Calculations on tetragonal Na2KAsO4 (#121) with LAK yield a calculated smallest direct gap of 4.571 eV.
With r2SCAN, we obtain for tetragonal Al2CoMo (#123) (remark: not the ground state; doubtful) a volume of 13.4 Å³ per atom.
Calculations on cubic BiFrN2 (#227) (in the unit cell of FrNbN2) with PBEsol (remark: without LO-TO splitting) yield a highest zone-center phonon frequency of 1146 cm⁻¹.
Calculations on orthorhombic AlZn2Sr2 (#71) with r2SCAN (remark: without LO-TO splitting) yield a highest zone-center phonon frequency of 276 cm⁻¹.
Calculations on CsCl-type InLa (#221) with MACE-MPA-0 (machine-learned potential) (remark: without LO-TO splitting) yield a highest zone-center phonon frequency of 110 cm⁻¹.
Calculations on cubic Al4Ni3Y (#229) with r2SCAN yield a density of 5.203 g/cm³, a mean distance to the nearest neighbour of 2.684 Å, a lattice constant a of 6.197 Å, a mean distance from Y to its 8 nearest neighbours of 2.684 Å and a mean distance from Ni to its 8 nearest neighbours of 2.684 Å.
Calculations on tetragonal AuPd3 (#139) (4 GPa) with HSE06 yield a volume of 15.2 Å³ per atom.
With HSE06, we obtain for trigonal TiMgTeO6 (#149) an elastic constant C33 of 158.5 GPa, an elastic constant C44 of 47.14 GPa, a Poisson's ratio (Hill average) of 0.284, a longitudinal speed of sound in a polycrystal of 6.626 km/s, a transverse speed of sound in a polycrystal of 3.638 km/s and an elastic Debye temperature of 539.9 K.
With PET-OMAD-S+D3(BJ) (machine-learned potential), we obtain for trigonal Zn3Hg2MgTe6 (#156) (remark: without LO-TO splitting) a highest zone-center phonon frequency of 286 cm⁻¹.
With rMS-RPBEl, we obtain for cubic ZnNaK2F6 (#225) a formation energy of -2.25 eV per atom.
Calculations on rhombohedral V2ZrC2 (#166) with r2SCAN+SOC yield a volume of 11.8 Å³ per atom.
With r2SCAN, we obtain for tetragonal ZnCaGe (#129) a lowest optical phonon at the zone centre (negative if imaginary) of 81.81 cm⁻¹.
With r2SCAN+SOC, we obtain for trigonal MoZrS3Te (#156) a density of states within about 0.2 eV of the Fermi level of 0.689 states/eV per atom and a largest spin moment on one atom of 0.005 μB.
Calculations on AgHg2GaS4 (I-42m) (-1% biaxial strain in the (001) plane) with PBEsol yield a lowest optical phonon at the zone centre (negative if imaginary) of 27.32 cm⁻¹.
Calculations on tetragonal Mo5Ti3 (#115) with r2SCAN+SOC yield a volume of 15.7 Å³ per atom.
With MACE-MPA-0 (machine-learned potential), we obtain for SnSi2 (Imma) (-0.75% biaxial strain in the (001) plane) an energy relative to the unstrained cell of 0.697 meV/atom and a mean in-plane stress, positive in tension of -0.604 GPa.
Calculations on KTlGeCl5Br (Imm2) with rev-vdW-DF2 yield a calculated smallest direct gap of 1.064 eV.
With r2SCAN, we obtain for TiRhZn (P-3m1) a lattice constant a of 4.360 Å, a lattice constant c of 5.253 Å, a density of 8.299 g/cm³ and a mean distance to the nearest neighbour of 2.589 Å.
With SCAN, we obtain for tetragonal BaNa2SiS4 (#121) a mean electron effective mass of 0.48 electron masses.
With mBEEF, we obtain for rhombohedral AlGaB2N4 (#160) a formation energy of -0.83 eV per atom.
With PBEsol, we obtain for Sr4Te3 (R-3m) (+2% uniaxial strain along [11-20], other dimensions held) an energy relative to the unstrained cell of 2.196 meV/atom and a uniaxial stress, positive in tension of 0.878 GPa.
Calculations on tetragonal Ga2La4N (#139) with vdW-DF2 (remark: doubtful: it relaxed to a cell whose proportions differ from the given one's by over 8%) yield a formation energy of -0.73 eV per atom.
Calculations on tetragonal Pd3Zr2Mg (#123) with HISS yield a calculated band gap of 0.00 eV.
Calculations on K4ZnNiSe4 (C2/m) with SevenNet-l3i5 (machine-learned potential) yield a formation energy of -0.86 eV per atom.